orthorhombic AlSI (space group Pmn2_1) by rVV10 -> volume 29.7 Å³/atom
orthorhombic Pb5Sn3S4Se4 (space group Pmm2), point defect As_S (site 3 of 4), 12.5% As by rev-vdW-DF2 -> calculated gap between filled and empty levels 0.000 eV